At the band alignment in G0W0 (on r2SCAN's bands) level, the SnLi2TeO6 (010) surface [Pnn2] (atoms: as cut) shows an ionisation energy by G0W0 of 10.27 eV and an electron affinity by G0W0 of 5.15 eV.
At the band alignment in G0W0 (on r2SCAN's bands) level, the bismuth tantalate (001) surface [P-1] (remark: about 0.5 eV more on a face of like energy) shows an ionisation energy by G0W0 of 7.13 eV and an electron affinity by G0W0 at the most stable face of 2.73 eV.
According to band alignment in G0W0 (on r2SCAN's bands), the Sr2CN2F2 (0001) surface [P-3m1] has an ionisation energy by G0W0 of 7.06 eV and an electron affinity by G0W0 of 0.63 eV.
According to band alignment in G0W0 (on r2SCAN's bands), the (110) surface of KNaAl2Te2S2 [P4212] (remark: the crystal distorts in a learned potential) has an ionisation energy by G0W0 of 4.78 eV, an electron affinity by G0W0 of 1.01 eV, a margin for making hydrogen at pH 7 by G0W0 of 3.01 eV, a margin for making oxygen at pH 7 by G0W0 of -0.47 eV and a limiting margin for splitting neutral water by G0W0 at the most stable face of -0.47 eV.
At the band alignment in G0W0 (on r2SCAN's bands) level, the beryllium diphosphide (11-1) surface [C2/c] shows an ionisation energy by G0W0 of 5.86 eV and an electron affinity by G0W0 at the most stable face of 4.08 eV.
At the G0W0 from r2SCAN, with the vacuum from r2SCAN level, the (10-10) surface of TlF2 [P63mc] (remark: about 0.7 eV less on a face of like energy; the crystal distorts in a learned potential) shows an ionisation energy by G0W0 of 8.35 eV and an electron affinity by G0W0 of 4.69 eV.
At the band alignment in G0W0 (on r2SCAN's bands) level, the W2Ta2O11 (0001) surface [R-3m] shows an ionisation energy by G0W0 of 10.31 eV and an electron affinity by G0W0 at the most stable face of 5.50 eV.
According to band alignment in G0W0 (on r2SCAN's bands), the (10-1) surface of LaAcN2 [Cm] (atoms: as cut) has an ionisation energy by G0W0 of 3.55 eV and an electron affinity by G0W0 of 2.07 eV.
According to band alignment in G0W0 (on r2SCAN's bands), the Zn4CdS5 (11-20) surface [P3m1] has an ionisation energy by G0W0 of 6.88 eV and an electron affinity by G0W0 at the most stable face of 4.02 eV.
According to band alignment in G0W0 (on r2SCAN's bands), the Al2Rb3AsSe3 (101) surface [Pnma] has an ionisation energy by G0W0 of 4.15 eV and an electron affinity by G0W0 at the most stable face of 0.86 eV.
According to band alignment in G0W0 (on r2SCAN's bands), the ZnSrBaTeO6 (111) surface [F-43m] (remark: from the mean of two faces 0.5 eV apart; about 1.4 eV more on a face of like energy; the crystal distorts in a learned potential) has an ionisation energy by G0W0 of 6.55 eV and an electron affinity by G0W0 of 2.97 eV.
At the band alignment in G0W0 (on r2SCAN's bands) level, the Sn2BeMgAs4 (110) surface [I-4] (remark: from the mean of two faces 0.4 eV apart; about 0.3 eV less on a face of like energy) shows an ionisation energy by G0W0 of 5.83 eV and an electron affinity by G0W0 at the most stable face of 4.41 eV.
According to band alignment in G0W0 (on r2SCAN's bands), the InScBi2Sr4O12 (001) surface [P-1] (against: water) (remark: from the mean of two faces 1.7 eV apart; about 1.5 eV more on a face of like energy; a learned potential puts a cut that couldn't be used 0.10 J/m² lower) has an ionisation energy by G0W0 of 6.40 eV, an electron affinity by G0W0 of 3.07 eV and a margin for making oxygen at pH 7 by G0W0 of 1.15 eV.
At the band alignment in G0W0 (on r2SCAN's bands) level, the (10-1) surface of Mg11CdZn12O24 [Pm] (remark: about 0.6 eV less on a face of like energy) shows an ionisation energy by G0W0 of 8.22 eV and an electron affinity by G0W0 at the most stable face of 3.83 eV.
At the band alignment in G0W0 (on r2SCAN's bands) level, the GeSbO7As (001) surface [P21] shows an ionisation energy by G0W0 of 11.83 eV and an electron affinity by G0W0 at the most stable face of 6.61 eV.
According to band alignment in G0W0 (on r2SCAN's bands), the BeCd4S5 (132) surface [I-4] has an ionisation energy by G0W0 of 7.34 eV and an electron affinity by G0W0 of 4.39 eV.